DFT results

With r2SCAN+rVV10, we obtain for C6H10N4 (space group P2_1/c, no. 14) a shortest H–N bond length of 1.02 angstrom, a shortest C–H bond length of 1.08 angstrom and a NN C–C separation of 1.39 angstrom. With r2SCAN+U+rVV10, we obtain for C4H14N2O10Te2V2 (space group P-1, no. 2) a shortest N–H bond length of 1.03 angstrom, a shortest H–C bond length of 1.09 angstrom, a shortest V–O bond length of 1.63 angstrom and a shortest O–Te bond length of 1.90 angstrom. Calculations on InTiSn2Cl8 (space group P-1, no. 2) with r2SCAN+U+rVV10 yield a shortest Ti–Cl bond length of 2.36 angstrom, a shortest Sn–Cl bond length of 2.54 angstrom and a shortest In–Cl bond length of 3.03 angstrom. Calculations on Ta5Ge3B (space group P6_3/mcm, no. 193) with r2SCAN yield a shortest Ta–B bond length of 2.30 angstrom, a NN Ta–Ta separation of 2.66 angstrom and a shortest Ta–Ge bond length of 2.69 angstrom. Calculations on La8Co2N (space group C2/m, no. 12) with r2SCAN yield a shortest La–N bond length of 2.55 angstrom and a shortest La–Co bond length of 2.61 angstrom. Calculations on Ni5Cu7 (space group C2/m) with r2SCAN yield a shortest Ni–Cu bond length of 2.45 angstrom, a NN Ni–Ni separation of 2.45 angstrom and a NN Cu–Cu separation of 2.48 angstrom. Calculations on Ce2NiCrS5 (space group Cmc2_1, no. 36) with r2SCAN yield a shortest Ni–S bond length of 2.22 angstrom, a shortest Cr–S bond length of 2.44 angstrom and a shortest Ce–S bond length of 2.85 angstrom. Calculations on Mn4OF6 (space group P4_2/nmc, no. 137) with r2SCAN+U yield a shortest Mn–O bond length of 2.05 angstrom and a shortest Mn–F bond length of 2.13 angstrom. With r2SCAN, we obtain for Fe3ZnSb8 (space group P2/m, no. 10) a shortest Fe–Sb bond length of 2.54 angstrom and a shortest Zn–Sb bond length of 2.77 angstrom. With r2SCAN+rVV10, we obtain for C11H14BrKN4O2Pt (space group C2/m, no. 12) a shortest C–H bond length of 1.08 angstrom, a shortest C–N bond length of 1.35 angstrom, a shortest C–O bond length of 1.39 angstrom, a shortest Pt–C bond length of 1.93 angstrom, a shortest H–Br bond length of 2.62 angstrom and a shortest K–O bond length of 2.73 angstrom. Calculations on YMg2Au2 (space group P21/m) with r2SCAN yield a shortest Mg–Au bond length of 2.67 angstrom and a shortest Y–Au bond length of 2.99 angstrom. With r2SCAN+rVV10, we obtain for C9H14EuN3O10S3 (space group P-1) a shortest H–O bond length of 0.97 angstrom, a shortest H–C bond length of 1.09 angstrom, a shortest C–O bond length of 1.25 angstrom, a shortest N–C bond length of 1.33 angstrom, a shortest C–S bond length of 1.74 angstrom and a shortest Eu–O bond length of 2.34 angstrom. With r2SCAN+rVV10, we obtain for SiBr2 (silicon dibromide) (space group C2/c, no. 15) a shortest Si–Br bond length of 2.21 angstrom. Calculations on C16H10BrF3N2O (space group P-1, no. 2) with r2SCAN+rVV10 yield a shortest C–H bond length of 1.08 angstrom, a shortest C–N bond length of 1.15 angstrom, a shortest C–O bond length of 1.22 angstrom, a shortest C–F bond length of 1.34 angstrom, a NN C–C separation of 1.38 angstrom and a shortest C–Br bond length of 1.89 angstrom. With r2SCAN, we obtain for Hf2FeGe2 (space group C2/m, no. 12) a shortest Fe–Ge bond length of 2.32 angstrom and a shortest Hf–Ge bond length of 2.72 angstrom. With r2SCAN, we obtain for Ni6Zn2C (space group Fm-3m, no. 225) a shortest Ni–C bond length of 1.85 angstrom and a shortest Ni–Zn bond length of 2.56 angstrom. Calculations on KLiPbCl4 (space group P21/m) with r2SCAN+rVV10 yield a shortest Li–Cl bond length of 2.27 angstrom, a shortest Pb–Cl bond length of 2.85 angstrom and a shortest K–Cl bond length of 3.05 angstrom. With r2SCAN, we obtain for ScMgIrPd (space group P4mm, no. 99) a shortest Sc–Ir bond length of 2.72 angstrom, a shortest Mg–Ir bond length of 2.74 angstrom and a shortest Mg–Pd bond length of 2.75 angstrom. With r2SCAN, we obtain for Fr2LaF6 (space group P-62m, no. 189) a shortest La–F bond length of 2.41 angstrom and a shortest Fr–F bond length of 3.01 angstrom. With r2SCAN+rVV10, we obtain for Rb2MoS3 (space group P-1, no. 2) a shortest Mo–S bond length of 2.24 angstrom and a shortest Rb–S bond length of 3.29 angstrom. With r2SCAN, we obtain for IrPt2B2 (space group C2/m, no. 12) a NN B–B separation of 1.99 angstrom, a shortest Pt–B bond length of 2.08 angstrom and a shortest Ir–B bond length of 2.11 angstrom. With r2SCAN, we obtain for InTaF6 (space group P1, no. 1) a shortest Ta–F bond length of 1.90 angstrom and a shortest In–F bond length of 2.75 angstrom. With r2SCAN, we obtain for Rh4InSn6 (space group I-42m, no. 121) a shortest Rh–Sn bond length of 2.59 angstrom and a shortest Rh–In bond length of 3.13 angstrom. Calculations on HgH2F3 (space group P2_1/m, no. 11) with r2SCAN+rVV10 yield a shortest H–F bond length of 0.98 angstrom and a shortest Hg–F bond length of 2.22 angstrom.